1. As2O3F4 [C2/c, No. 15]: r2SCAN meta-GGA shear modulus 16 GPa, Young's modulus 38 GPa
2. wurtzite magnesium telluride: the Wannier-Mott model (on r²SCAN's masses and permittivity) (remark: by the Wannier-Mott model) calculated binding energy of the exciton that the optical gap counts 0.08 eV